Calculated properties

Crystal & Case & Method & Remark & Result \\
\hline
rutile TiO2 with 2 Er for Ti and 1 O vacancy in 8 formula units & lowest arrangement found, stress-free, space group Imm2, the ideal rutile cell's axes a ≤ b & PBEsol & the same calculation in r2SCAN+rVV10 missed its lab check; undoped rutile TiO2 comes out much too soft & frequency of the a-polarised soft phonon 213 1/cm; polar soft-mode frequency ωSM along b 213 1/cm; frequency of the c-polarised soft phonon 117 1/cm; soft-mode fraction of the ionic dielectric constant along a 0.15; Δε_soft/ε_ion along b 0.15; fractional soft-mode contribution to ε_ion along c 0.22 \\
perovskite (SrTiO3)_8 containing 1 Sr-site La and 1 O-site N & most stable configuration found, fully relaxed, P1 symmetry, pseudocubic a ≤ b ≤ c & r2SCAN+rVV10 & this method missed its lab check; functionals disagree on whether it's polar; the cell is polar, so this may be a frozen ferroelectric's response; omits the quantum motion that keeps real SrTiO3 non-polar & frequency of the a-polarised soft phonon 52 1/cm; polar soft-mode frequency ωSM along b 84 1/cm; frequency of the c-polarised soft phonon 52 1/cm; soft-mode fraction of the ionic dielectric constant along a 0.16; Δε_soft/ε_ion along b 0.10; fractional soft-mode contribution to ε_ion along c 0.21 \\
RP Sr3Hf2O7 & Cmc21 symmetry, no applied stress, a ≤ b in the frame of the ideal RP cell & LDA & the same calculation in r2SCAN+rVV10 missed its lab check & frequency of the a-polarised soft phonon 132 1/cm; polar soft-mode frequency ωSM along b 132 1/cm; frequency of the c-polarised soft phonon 153 1/cm; soft-mode fraction of the ionic dielectric constant along a 0.14; Δε_soft/ε_ion along b 0.14; fractional soft-mode contribution to ε_ion along c 0.16 \\
rutile TiO2 with 2 Sn for Ti in 8 formula units & one quasi-random cell, stress-free, space group P1, the ideal rutile cell's axes a ≤ b & PBEsol & the same calculation in r2SCAN+rVV10 missed its lab check; functionals disagree on how polar it is; the cell is polar, so this may be a frozen ferroelectric's response; undoped rutile TiO2 comes out much too soft & frequency of the a-polarised soft phonon 42 1/cm; polar soft-mode frequency ωSM along b 42 1/cm; frequency of the c-polarised soft phonon 183 1/cm; soft-mode fraction of the ionic dielectric constant along a 0.42; Δε_soft/ε_ion along b 0.43; fractional soft-mode contribution to ε_ion along c 0.16 \\
SrTiO3 (perovskite, 4 f.u.) with Gd-for-Sr substitution (×2) and Sr vacancy (×1) & cell relaxed to zero stress, most favorable configuration found, in space group Pm, pseudocubic coordinate system with a ≤ b ≤ c & PBEsol & the same calculation in r2SCAN+rVV10 missed its lab check; the cell is polar, so this may be a frozen ferroelectric's response; omits the quantum motion that keeps real SrTiO3 non-polar & frequency of the a-polarised soft phonon 95 1/cm; polar soft-mode frequency ωSM along b 177 1/cm; frequency of the c-polarised soft phonon 128 1/cm; soft-mode fraction of the ionic dielectric constant along a 0.11; Δε_soft/ε_ion along b 0.14; fractional soft-mode contribution to ε_ion along c 0.41 \\
TiO2 (structure type: anatase) & (001) film clamped to the lattice of SrVO3, space group I41/amd, the ideal anatase cell's axes a ≤ b & r2SCAN+rVV10 & this method missed its lab check; r2SCAN+rVV10 missed a lab check of how strain shifts anatase's soft mode & frequency of the a-polarised soft phonon 210 1/cm; polar soft-mode frequency ωSM along b 210 1/cm; frequency of the c-polarised soft phonon 349 1/cm; soft-mode fraction of the ionic dielectric constant along a 0.91; Δε_soft/ε_ion along b 0.91; fractional soft-mode contribution to ε_ion along c 1 \\
perovskite cell of 4 SrTiO3 units with 1 of its strontium atoms replaced by barium & (001) film clamped to the lattice of SrVO3, space group Cmm2, pseudocubic axes a ≤ b & LDA & the same calculation in r2SCAN+rVV10 missed its lab check; for one orientation of the dopants; the cell is polar, so this may be a frozen ferroelectric's response; r2SCAN+rVV10 missed a lab check of how strain shifts anatase's soft mode; omits the quantum motion that keeps real SrTiO3 non-polar & frequency of the a-polarised soft phonon 170 1/cm; polar soft-mode frequency ωSM along b 93 1/cm; frequency of the c-polarised soft phonon 109 1/cm; soft-mode fraction of the ionic dielectric constant along a 0.11; Δε_soft/ε_ion along b 0.19; fractional soft-mode contribution to ε_ion along c 0.22 \\
Sr4Ti3O10 in the Ruddlesden-Popper structure with lanthanum on strontium sites and aluminum on titanium sites (1 La and 1 Al in 2 formula units) & lowest arrangement found, stress-free, space group C2, the ideal Ruddlesden-Popper cell's axes a ≤ b & r2SCAN+rVV10 & this method missed its lab check; the soft mode is very sensitive to the pseudopotentials & frequency of the a-polarised soft phonon 55 1/cm; polar soft-mode frequency ωSM along b 80 1/cm; frequency of the c-polarised soft phonon 194 1/cm; soft-mode fraction of the ionic dielectric constant along a 0.12; Δε_soft/ε_ion along b 0.13; fractional soft-mode contribution to ε_ion along c 0.21 \\
perovskite cell of 4 SrTiO3 units with 1 of its titanium atoms replaced by hafnium & (001)-oriented film under -3% biaxial strain, space group P4, pseudocubic setting with a ≤ b & LDA & the same calculation in r2SCAN+rVV10 missed its lab check; for one orientation of the dopants; the cell is polar, so this may be a frozen ferroelectric's response; r2SCAN+rVV10 missed a lab check of how strain shifts anatase's soft mode; omits the quantum motion that keeps real SrTiO3 non-polar & frequency of the a-polarised soft phonon 139 1/cm; polar soft-mode frequency ωSM along b 139 1/cm; frequency of the c-polarised soft phonon 136 1/cm; soft-mode fraction of the ionic dielectric constant along a 0.14; Δε_soft/ε_ion along b 0.14; fractional soft-mode contribution to ε_ion along c 0.11 \\
(Sc + Sb)-doped rutile TiO2 (8-f.u. cell, Ti sites substituted with 4 Sc and 4 Sb) & lowest arrangement found, stress-free, space group Cmmm, the ideal rutile cell's axes a ≤ b & PBEsol & the same calculation in r2SCAN+rVV10 missed its lab check; undoped rutile TiO2 comes out much too soft & frequency of the a-polarised soft phonon 240 1/cm; polar soft-mode frequency ωSM along b 240 1/cm; frequency of the c-polarised soft phonon 378 1/cm; soft-mode fraction of the ionic dielectric constant along a 0.43; Δε_soft/ε_ion along b 0.43; fractional soft-mode contribution to ε_ion along c 0.94 \\
RP Sr2TiO4 & (001)-oriented film under +2% biaxial strain, space group I4/mmm, axes of the ideal Ruddlesden-Popper cell with a ≤ b & r2SCAN+rVV10 & this method missed its lab check; functionals disagree on whether it's polar; r2SCAN+rVV10 missed a lab check of how strain shifts anatase's soft mode & frequency of the a-polarised soft phonon 27 1/cm; polar soft-mode frequency ωSM along b 27 1/cm; frequency of the c-polarised soft phonon 221 1/cm; soft-mode fraction of the ionic dielectric constant along a 1; Δε_soft/ε_ion along b 1; fractional soft-mode contribution to ε_ion along c 0.30 \\
superlattice built from repeated rutile TiO2/HfO2 (001) bilayers & 2 + 2 cation planes per period, relaxed to zero stress, P-421m, axes of the ideal rutile cell chosen so that a ≤ b & LDA & the same calculation in r2SCAN+rVV10 missed its lab check; functionals give different space groups; undoped rutile TiO2 comes out much too soft & frequency of the a-polarised soft phonon 83 1/cm; polar soft-mode frequency ωSM along b 83 1/cm; frequency of the c-polarised soft phonon 236 1/cm; soft-mode fraction of the ionic dielectric constant along a 0.16; Δε_soft/ε_ion along b 0.16; fractional soft-mode contribution to ε_ion along c 0.92 \\
perovskite-structured BaTiO3 & (111) film at 0% biaxial strain, space group Cm, pseudocubic axes a ≤ b ≤ c & r2SCAN+rVV10 & this method missed its lab check; functionals give different space groups; the cell is polar, so this may be a frozen ferroelectric's response; r2SCAN+rVV10 missed a lab check of how strain shifts anatase's soft mode & frequency of the a-polarised soft phonon 176 1/cm; polar soft-mode frequency ωSM along b 176 1/cm; frequency of the c-polarised soft phonon 176 1/cm; soft-mode fraction of the ionic dielectric constant along a 0.22; Δε_soft/ε_ion along b 0.12; fractional soft-mode contribution to ε_ion along c 0.18 \\
anatase TiO2 with 2 Y for Ti and 1 O vacancy in 12 formula units & lowest arrangement found, stress-free, space group P1, the ideal anatase cell's axes a ≤ b & r2SCAN+rVV10 & this method missed its lab check; the cell is polar, so this may be a frozen ferroelectric's response & frequency of the a-polarised soft phonon 119 1/cm; polar soft-mode frequency ωSM along b 136 1/cm; frequency of the c-polarised soft phonon 367 1/cm; soft-mode fraction of the ionic dielectric constant along a 0.12; Δε_soft/ε_ion along b 0.09; fractional soft-mode contribution to ε_ion along c 0.20 \\
(La + W)-doped rutile TiO2 (8-f.u. cell, Ti sites substituted with 2 La and 1 W) & energetically most favorable arrangement found, stress-free (P1), referred to the ideal rutile cell with a ≤ b & r2SCAN+rVV10 & this method missed its lab check; the rutile cell is partly reconstructed; undoped rutile TiO2 comes out much too soft & frequency of the a-polarised soft phonon 156 1/cm; polar soft-mode frequency ωSM along b 149 1/cm; frequency of the c-polarised soft phonon 395 1/cm; soft-mode fraction of the ionic dielectric constant along a 0.31; Δε_soft/ε_ion along b 0.17; fractional soft-mode contribution to ε_ion along c 0.06 \\
anatase TiO2 with 1 Ca for Ti and 2 Ta for Ti in 8 formula units & lowest arrangement found, stress-free, space group P1, the ideal anatase cell's axes a ≤ b & r2SCAN+rVV10 & this method missed its lab check; the cell is polar, so this may be a frozen ferroelectric's response & frequency of the a-polarised soft phonon 247 1/cm; polar soft-mode frequency ωSM along b 161 1/cm; frequency of the c-polarised soft phonon 274 1/cm; soft-mode fraction of the ionic dielectric constant along a 0.30; Δε_soft/ε_ion along b 0.11; fractional soft-mode contribution to ε_ion along c 0.13 \\
rock-salt phase of BeO & stress-free, space group Fm-3m, pseudocubic axes a ≤ b ≤ c & PBEsol & the same calculation in r2SCAN+rVV10 missed its lab check; the rock-salt cell is probably only metastable; the soft mode is very sensitive to the pseudopotentials & frequency of the a-polarised soft phonon 130 1/cm; polar soft-mode frequency ωSM along b 130 1/cm; frequency of the c-polarised soft phonon 130 1/cm; soft-mode fraction of the ionic dielectric constant along a 1; Δε_soft/ε_ion along b 1; fractional soft-mode contribution to ε_ion along c 1 \\
perovskite (CaTiO3)_8 containing 1 Ti-site Ta and 1 O-site N & most stable configuration found, fully relaxed, P1 symmetry, pseudocubic a ≤ b ≤ c & LDA & the same calculation in r2SCAN+rVV10 missed its lab check; functionals disagree on how polar it is; the cell is polar, so this may be a frozen ferroelectric's response & frequency of the a-polarised soft phonon 48 1/cm; polar soft-mode frequency ωSM along b 48 1/cm; frequency of the c-polarised soft phonon 48 1/cm; soft-mode fraction of the ionic dielectric constant along a 0.13; Δε_soft/ε_ion along b 0.20; fractional soft-mode contribution to ε_ion along c 0.66 \\
rutile TiO2 with 2 Al for Ti and 1 O vacancy in 16 formula units & lowest arrangement found, (100) film at 0% biaxial strain, space group Fmm2, the ideal rutile cell's axes & r2SCAN+rVV10 & this method missed its lab check; functionals give different space groups; the cell is polar, so this may be a frozen ferroelectric's response; r2SCAN+rVV10 missed a lab check of how strain shifts anatase's soft mode; undoped rutile TiO2 comes out much too soft & frequency of the a-polarised soft phonon 80 1/cm; polar soft-mode frequency ωSM along b 80 1/cm; frequency of the c-polarised soft phonon 34 1/cm; soft-mode fraction of the ionic dielectric constant along a 0.47; Δε_soft/ε_ion along b 0.47; fractional soft-mode contribution to ε_ion along c 0.84 \\
Al-doped rutile TiO2 with 2 Al replacing Ti and 1 O vacancy per 8 formula units & epitaxial (100) film at a biaxial strain of +2%, most stable of the arrangements tested, P1 structure, in the ideal rutile frame & LDA & the same calculation in r2SCAN+rVV10 missed its lab check; r2SCAN+rVV10 missed a lab check of how strain shifts anatase's soft mode; undoped rutile TiO2 comes out much too soft & frequency of the a-polarised soft phonon 269 1/cm; polar soft-mode frequency ωSM along b 269 1/cm; frequency of the c-polarised soft phonon 124 1/cm; soft-mode fraction of the ionic dielectric constant along a 0.14; Δε_soft/ε_ion along b 0.20; fractional soft-mode contribution to ε_ion along c 0.58 \\
perovskite CaHfO3 & (001) film at +1% biaxial strain, space group P21/m, pseudocubic axes a ≤ b & PBEsol & the same calculation in r2SCAN+rVV10 missed its lab check; r2SCAN+rVV10 missed a lab check of how strain shifts anatase's soft mode & frequency of the a-polarised soft phonon 108 1/cm; polar soft-mode frequency ωSM along b 79 1/cm; frequency of the c-polarised soft phonon 176 1/cm; soft-mode fraction of the ionic dielectric constant along a 0.12; Δε_soft/ε_ion along b 0.35; fractional soft-mode contribution to ε_ion along c 0.17 \\
(Ga + Sb)-doped rutile TiO2 (8-f.u. cell, Ti sites substituted with 4 Ga and 4 Sb) & most stable configuration found, fully relaxed, P-421m symmetry, ideal rutile axes, a ≤ b & PBEsol & the same calculation in r2SCAN+rVV10 missed its lab check; undoped rutile TiO2 comes out much too soft & frequency of the a-polarised soft phonon 245 1/cm; polar soft-mode frequency ωSM along b 245 1/cm; frequency of the c-polarised soft phonon 314 1/cm \\
perovskite-structured CdHfO3 & R3c phase, no external stress, a ≤ b ≤ c in pseudocubic notation & LDA & the same calculation in r2SCAN+rVV10 missed its lab check & frequency of the a-polarised soft phonon 204 1/cm; polar soft-mode frequency ωSM along b 204 1/cm; frequency of the c-polarised soft phonon 180 1/cm; soft-mode fraction of the ionic dielectric constant along a 0.31; Δε_soft/ε_ion along b 0.31; fractional soft-mode contribution to ε_ion along c 0.13 \\
perovskite-structured SrTiO3 & (111) film clamped to the lattice of SrMoO3, space group P1, pseudocubic axes a ≤ b ≤ c & LDA & the same calculation in r2SCAN+rVV10 missed its lab check; functionals give different space groups; the cell is polar, so this may be a frozen ferroelectric's response; r2SCAN+rVV10 missed a lab check of how strain shifts anatase's soft mode; omits the quantum motion that keeps real SrTiO3 non-polar & frequency of the a-polarised soft phonon 48 1/cm; polar soft-mode frequency ωSM along b 37 1/cm; frequency of the c-polarised soft phonon 37 1/cm; soft-mode fraction of the ionic dielectric constant along a 0.34; Δε_soft/ε_ion along b 0.73; fractional soft-mode contribution to ε_ion along c 0.52 \\
Ruddlesden-Popper Ba2SnO4 & stress-free, space group I4/mmm, the ideal Ruddlesden-Popper cell's axes a ≤ b & r2SCAN+rVV10 & this method missed its lab check & frequency of the a-polarised soft phonon 125 1/cm; polar soft-mode frequency ωSM along b 125 1/cm; frequency of the c-polarised soft phonon 161 1/cm; soft-mode fraction of the ionic dielectric constant along a 0.48; Δε_soft/ε_ion along b 0.48; fractional soft-mode contribution to ε_ion along c 0.54 \\
perovskite-structured SrTiO3 & (110) film at -2% biaxial strain, space group Imm2, pseudocubic axes a ≤ b & r2SCAN+rVV10 & this method missed its lab check; functionals disagree on whether it's polar; the cell is polar, so this may be a frozen ferroelectric's response; r2SCAN+rVV10 missed a lab check of how strain shifts anatase's soft mode; omits the quantum motion that keeps real SrTiO3 non-polar & frequency of the a-polarised soft phonon 48 1/cm; polar soft-mode frequency ωSM along b 48 1/cm; frequency of the c-polarised soft phonon 148 1/cm; soft-mode fraction of the ionic dielectric constant along a 0.72; Δε_soft/ε_ion along b 0.71; fractional soft-mode contribution to ε_ion along c 0.84 \\
RP Ca2HfO4 & (001) thin film, -2% biaxial epitaxial strain, Pbca symmetry, a ≤ b along the ideal Ruddlesden-Popper cell axes & PBEsol & the same calculation in r2SCAN+rVV10 missed its lab check; r2SCAN+rVV10 missed a lab check of how strain shifts anatase's soft mode & frequency of the a-polarised soft phonon 84 1/cm; polar soft-mode frequency ωSM along b 84 1/cm; frequency of the c-polarised soft phonon 192 1/cm; soft-mode fraction of the ionic dielectric constant along a 0.17; Δε_soft/ε_ion along b 0.17; fractional soft-mode contribution to ε_ion along c 0.40 \\
(Ga + Sb)-doped rutile TiO2 (8-f.u. cell, Ti sites substituted with 2 Ga and 2 Sb) & lowest arrangement found, stress-free, space group Cmmm, the ideal rutile cell's axes a ≤ b & LDA & the same calculation in r2SCAN+rVV10 missed its lab check; undoped rutile TiO2 comes out much too soft & frequency of the a-polarised soft phonon 249 1/cm; polar soft-mode frequency ωSM along b 249 1/cm; frequency of the c-polarised soft phonon 123 1/cm; soft-mode fraction of the ionic dielectric constant along a 0.44; Δε_soft/ε_ion along b 0.44; fractional soft-mode contribution to ε_ion along c 0.67 \\
anatase TiO2 with 1 Sn for Ti in 8 formula units & (101) film at +2% biaxial strain, space group Cm, the ideal anatase cell's axes & PBEsol & the same calculation in r2SCAN+rVV10 missed its lab check; r2SCAN+rVV10 missed a lab check of how strain shifts anatase's soft mode & frequency of the a-polarised soft phonon 125 1/cm; polar soft-mode frequency ωSM along b 41 1/cm; frequency of the c-polarised soft phonon 154 1/cm; soft-mode fraction of the ionic dielectric constant along a 0.14; Δε_soft/ε_ion along b 0.16; fractional soft-mode contribution to ε_ion along c 0.11 \\
Ga-doped rutile TiO2 with 2 Ga replacing Ti and 2 interstitial H per 8 formula units & energetically most favorable arrangement found, stress-free (P1), referred to the ideal rutile cell with a ≤ b & LDA & the same calculation in r2SCAN+rVV10 missed its lab check; undoped rutile TiO2 comes out much too soft & frequency of the a-polarised soft phonon 93 1/cm; polar soft-mode frequency ωSM along b 101 1/cm; frequency of the c-polarised soft phonon 119 1/cm; soft-mode fraction of the ionic dielectric constant along a 0.15; Δε_soft/ε_ion along b 0.34; fractional soft-mode contribution to ε_ion along c 0.16 \\
superlattice built from repeated rutile TiO2/GeO2 (001) bilayers & period of 3 + 1 cation planes, relaxed to zero stress, Amm2 symmetry, axes referred to ideal rutile with a ≤ b & PBEsol & the same calculation in r2SCAN+rVV10 missed its lab check; the cell is polar, so this may be a frozen ferroelectric's response; undoped rutile TiO2 comes out much too soft & frequency of the a-polarised soft phonon 152 1/cm; polar soft-mode frequency ωSM along b 152 1/cm; frequency of the c-polarised soft phonon 107 1/cm; soft-mode fraction of the ionic dielectric constant along a 0.16; Δε_soft/ε_ion along b 0.16; fractional soft-mode contribution to ε_ion along c 0.67 \\
perovskite SrHfO3 with 1 Y and 1 Ta both substituting for Hf per 8 formula units & most stable configuration found, fully relaxed, P-1 symmetry, pseudocubic a ≤ b ≤ c & PBEsol & the same calculation in r2SCAN+rVV10 missed its lab check & frequency of the a-polarised soft phonon 122 1/cm; polar soft-mode frequency ωSM along b 134 1/cm; frequency of the c-polarised soft phonon 205 1/cm; soft-mode fraction of the ionic dielectric constant along a 0.14; Δε_soft/ε_ion along b 0.10; fractional soft-mode contribution to ε_ion along c 0.10 \\